Calculated properties

According to r²SCAN+rVV10 shifted to the HSE06 gap, BaGdCuTe2Se [Cmcm] has a theoretical onset above band gap of 0.51 eV, an onset of direct absorption at 10 per μm of 2.71 eV, a direct absorption at 589 nm of 3.2 per μm and an efficiency of an ideal solar cell 0.5 μm thick by direct absorption of 17.4 %.
According to r²SCAN shifted to the HSE06 gap, LiSi2As3 [Cc] has a theoretical onset above band gap of 0.37 eV, an onset of direct absorption at 10 per μm of 2.43 eV, a direct absorption at 589 nm of 5.2 per μm and an efficiency of an ideal solar cell 0.5 μm thick by direct absorption of 22.1 %.
According to r²SCAN+rVV10 shifted to the HSE06 gap, Ba13Sn8Si6P22 [I-42m] has a theoretical onset above band gap of 0.29 eV, an onset of direct absorption at 10 per μm of 2.25 eV, a direct absorption at 589 nm of 5.1 per μm and an efficiency of an ideal solar cell 0.5 μm thick by direct absorption of 23.4 %.
At the r²SCAN shifted to the HSE06 gap level, strontium hafnium sulfide (SrHfS3) [P21/m] shows a theoretical onset above band gap of 0.58 eV, an onset of direct absorption at 10 per μm of 3.28 eV, a direct absorption at 589 nm of 0.059 per μm and an efficiency of an ideal solar cell 0.5 μm thick by direct absorption of 11.6 %.
At the r²SCAN shifted to the HSE06 gap level, AgPd(CO3)2 [P-1] shows a theoretical onset above band gap of 0.09 eV, an onset of direct absorption at 10 per μm of 2.09 eV, a direct absorption at 589 nm of 11 per μm and an efficiency of an ideal solar cell 0.5 μm thick by direct absorption of 23.2 %.
At the r²SCAN+U shifted to the HSE06 gap level, Sr3Co2WO9 [C2/m] shows a theoretical onset above band gap of 0.34 eV, an onset of direct absorption at 10 per μm of 2.98 eV, a direct absorption at 589 nm of 0.00 per μm and an efficiency of an ideal solar cell 0.5 μm thick by direct absorption of 8.8 %.
At the r²SCAN shifted to the HSE06 gap level, Rb2Mg3NbF12 [R-3m] shows a theoretical onset above band gap of 4.02 eV, an onset of direct absorption at 10 per μm of 8.49 eV, a direct absorption at 589 nm of 0.00 per μm and an efficiency of an ideal solar cell 0.5 μm thick by direct absorption of 0.1 %.
According to r²SCAN+rVV10 shifted to the HSE06 gap, MnIn2Zr2Se6 [C2/m] has a theoretical onset above band gap of 0.62 eV, an onset of direct absorption at 10 per μm of 1.53 eV, a direct absorption at 589 nm of 23 per μm and an efficiency of an ideal solar cell 0.5 μm thick by direct absorption of 8.2 %.